{"formula": "MgZn2Se3", "sg": "Cmc21", "case": "keeping the MgZn2S3 lattice", "xc": "PBEsol", "remark": "without LO-TO splitting", "top zone-centre optical mode [cm-1]": 358}
{"formula": "Cd5HgSe6", "sg": "P3m1", "xc": "PET-MAD-S 1.6 (machine-learned potential)", "orientation-averaged phonon thermal conductivity at 300 K [W/(m K)]": 1.881, "phonon thermal conductivity perpendicular to the c-axis at 300 K [W/(m K)]": 2.065, "lattice contribution to the c-axis thermal conductivity at 300 K [W/(m K)]": 1.515, "directionally averaged lattice thermal conductivity at 300 K without isotope scattering [W/(m K)]": 1.905}